Simulation summary

In4IrBa (Pmma), relaxed using the r2SCAN functional, b the shortest axis and a the longest by LAK + Boltzmann transport with a constant relaxation time (remark: the same calculation in r2SCAN missed its lab check on Hall coefficients for a constant mean free path) -> 295 K ordinary Hall coeff. (low field, B along a, − for electrons, + for holes) 9.83 ×10⁻¹⁰ m³/C, ordinary low-field Hall coefficient RH for B ∥ b at 295 K (negative for electrons) 15.7 ×10⁻¹⁰ m³/C, low-field ordinary Hall coefficient RH at 295 K for B ∥ c 7.40 ×10⁻¹⁰ m³/C, direction-averaged ordinary low-field Hall coefficient RH at 295 K (negative for electrons) 11.0 ×10⁻¹⁰ m³/C
TiIrGe (Pnma), r2SCAN structure, axes b < a < c by r2SCAN + Boltzmann transport with a constant mean free path (remark: this method missed its lab check; the bands' parts of the mean Hall coefficient nearly cancel, so unequal scattering could change even its sign) -> 295 K ordinary Hall coeff. (low field, B along a, − for electrons, + for holes) -1.39 ×10⁻¹⁰ m³/C, ordinary low-field Hall coefficient RH for B ∥ b at 295 K (negative for electrons) 0.540 ×10⁻¹⁰ m³/C, low-field ordinary Hall coefficient RH at 295 K for B ∥ c -0.660 ×10⁻¹⁰ m³/C, direction-averaged ordinary low-field Hall coefficient RH at 295 K (negative for electrons) -0.503 ×10⁻¹⁰ m³/C
Pt3Ga (P4/mbm), r2SCAN structure by LAK + Boltzmann transport with a constant mean free path (remark: the same calculation in r2SCAN missed its lab check; the mean Hall coefficient's sign depends on the scattering that is assumed) -> 295 K ordinary Hall coeff. (low field, B along a, − for electrons, + for holes) -2.07 ×10⁻¹⁰ m³/C, low-field ordinary Hall coefficient RH at 295 K for B ∥ c 0.205 ×10⁻¹⁰ m³/C, direction-averaged ordinary low-field Hall coefficient RH at 295 K (negative for electrons) -1.31 ×10⁻¹⁰ m³/C
skutterudite Pt4BaGe12, crystal structure from r2SCAN by LAK + Boltzmann transport with a constant relaxation time (remark: the same calculation in r2SCAN missed its lab check on Hall coefficients for a constant mean free path) -> ordinary RH (295 K, B → 0) 3.60 ×10⁻¹⁰ m³/C
Ni2ScAl (Fm-3m), r2SCAN structure by r2SCAN + Boltzmann transport with a constant mean free path (remark: this method missed its lab check) -> ordinary RH (295 K, B → 0) 1.29 ×10⁻¹⁰ m³/C
hafnium diantimonide (HfSb2) (P4/nmm), crystal structure from r2SCAN by r2SCAN + Boltzmann transport with a constant relaxation time (remark: this method missed its lab check on Hall coefficients for a constant mean free path; may not be converged; so anisotropic that a polycrystal's value can lie far from the mean) -> 295 K ordinary Hall coeff. (low field, B along a, − for electrons, + for holes) 0.743 ×10⁻¹⁰ m³/C, low-field ordinary Hall coefficient RH at 295 K for B ∥ c 0.330 ×10⁻¹⁰ m³/C, direction-averaged ordinary low-field Hall coefficient RH at 295 K (negative for electrons) 0.605 ×10⁻¹⁰ m³/C
NiPt2Ge (Fmmm), crystal structure from r²SCAN, cell edges a, b, c in order of increasing length by LAK + Boltzmann transport with a constant mean free path (remark: the same calculation in r2SCAN missed its lab check; the mean Hall coefficient's sign depends on the scattering that is assumed) -> 295 K ordinary Hall coeff. (low field, B along a, − for electrons, + for holes) 13.7 ×10⁻¹⁰ m³/C, ordinary low-field Hall coefficient RH for B ∥ b at 295 K (negative for electrons) 9.59 ×10⁻¹⁰ m³/C, low-field ordinary Hall coefficient RH at 295 K for B ∥ c 8.96 ×10⁻¹⁰ m³/C, direction-averaged ordinary low-field Hall coefficient RH at 295 K (negative for electrons) 10.8 ×10⁻¹⁰ m³/C
Ir3Lu5 (P63/mcm), crystal structure from r2SCAN by HSE06 + Boltzmann transport with a constant relaxation time (remark: the same calculation in r2SCAN missed its lab check on Hall coefficients for a constant mean free path; the mean Hall coefficient's sign depends on the scattering that is assumed; may not be converged) -> 295 K ordinary Hall coeff. (low field, B along a, − for electrons, + for holes) -0.001 ×10⁻¹⁰ m³/C, low-field ordinary Hall coefficient RH at 295 K for B ∥ c 0.739 ×10⁻¹⁰ m³/C, direction-averaged ordinary low-field Hall coefficient RH at 295 K (negative for electrons) 0.246 ×10⁻¹⁰ m³/C
BaIrGe3 (I4mm), r2SCAN structure by PBEsol + Boltzmann transport with a constant mean free path (remark: the same calculation in r2SCAN missed its lab check; the mean Hall coefficient's sign depends on the scattering that is assumed) -> 295 K ordinary Hall coeff. (low field, B along a, − for electrons, + for holes) -1.23 ×10⁻¹⁰ m³/C, low-field ordinary Hall coefficient RH at 295 K for B ∥ c 2.44 ×10⁻¹⁰ m³/C, direction-averaged ordinary low-field Hall coefficient RH at 295 K (negative for electrons) -0.004 ×10⁻¹⁰ m³/C
IrHfGe (Pnma), after r2SCAN structural relaxation, unit cell with b < a < c by PBEsol + Boltzmann transport with a constant relaxation time (remark: the same calculation in r2SCAN missed its lab check on Hall coefficients for a constant mean free path; the mean Hall coefficient's sign depends on the scattering that is assumed) -> 295 K ordinary Hall coeff. (low field, B along a, − for electrons, + for holes) 0.093 ×10⁻¹⁰ m³/C, ordinary low-field Hall coefficient RH for B ∥ b at 295 K (negative for electrons) 1.48 ×10⁻¹⁰ m³/C, low-field ordinary Hall coefficient RH at 295 K for B ∥ c 0.442 ×10⁻¹⁰ m³/C, direction-averaged ordinary low-field Hall coefficient RH at 295 K (negative for electrons) 0.673 ×10⁻¹⁰ m³/C
Rh5Ge3 (Pbam), r2SCAN structure, axes c < a < b by PBEsol + Boltzmann transport with a constant mean free path (remark: the same calculation in r2SCAN missed its lab check; a component's sign depends on the scattering that is assumed) -> 295 K ordinary Hall coeff. (low field, B along a, − for electrons, + for holes) 1.16 ×10⁻¹⁰ m³/C, ordinary low-field Hall coefficient RH for B ∥ b at 295 K (negative for electrons) 2.15 ×10⁻¹⁰ m³/C, low-field ordinary Hall coefficient RH at 295 K for B ∥ c 0.065 ×10⁻¹⁰ m³/C, direction-averaged ordinary low-field Hall coefficient RH at 295 K (negative for electrons) 1.12 ×10⁻¹⁰ m³/C
Ni3C (R-3c), r2SCAN structure by HSE06 + Boltzmann transport with a constant relaxation time (remark: the same calculation in r2SCAN missed its lab check on Hall coefficients for a constant mean free path) -> 295 K ordinary Hall coeff. (low field, B along a, − for electrons, + for holes) 0.724 ×10⁻¹⁰ m³/C, low-field ordinary Hall coefficient RH at 295 K for B ∥ c 1.84 ×10⁻¹⁰ m³/C, direction-averaged ordinary low-field Hall coefficient RH at 295 K (negative for electrons) 1.09 ×10⁻¹⁰ m³/C